Simulation summary

DFT-r2SCAN predicts that a zinc dopant on an aluminum site in Al7BN8 (Cm) (ordered compound, not a random alloy, Wyckoff site 4b, 4 × N at d_avg = 1.90 Å) has a Q_Bader(Zn), q = +3 of 1.11 e, a Q_Bader(Zn), q = +2 of 1.11 e and a Q_Bader(Zn), q = -1 of 1.08 e.
LAK with a full core hole on r²SCAN geometries gives the mean spectrum of 8 random O atoms in a-In-Zn-O (cation ratio In:Zn = 1:1) (quenched, defect-free, sample ID 2, 1 eV broadening applied, energy calibrant: measured ZnO peak) (remark: not checked against measurements; a learned potential made the glass) an O K-edge XAS peak cross-section (1st of 2 peaks) of 0.85 Mb and an O K-edge XANES peak height (absolute cross section, 2nd of 2 peaks) of 0.75 Mb.
r²SCAN-D4//ωB97X-D3(BJ) predicts that the gas-phase oxidative addition PtCl2(CO)2 + CH3OH → PtH(CH3O)Cl2(CO)2 (remark: the same calculation in ωB97M-V missed its lab check on transition metals' reaction enthalpies) has a H(products) − H(reactants) at 298 K of 165.9 kJ mol⁻¹.
HSE06-D3(BJ)//r²SCAN+rVV10 predicts that the etch step (*O)2SiF2 + HF(g) + HF(g) → (*O)SiF3 + *OH + HF(g) (HF breaking the Si-O back bond, with a second HF as the proton's relay; once the site has reacted with 1 HF) on α-cristobalite SiO2(101) with a surface F concentration of 4.9 × 10¹⁴ atoms/cm² (1.63 nm² slab model) (remark: not checked against measurements) has a total binding energy of the two coadsorbed reactants relative to the free molecules and surface (negative if bound) of -0.56 eV, an E_rxn (non-interacting products minus non-interacting reactants) of -0.13 eV, a reaction energy ΔE at the most favourable site found (isolated reactants to isolated products) of -0.40 eV and an E(adsorbed products) − E(separated reactants) of -0.35 eV.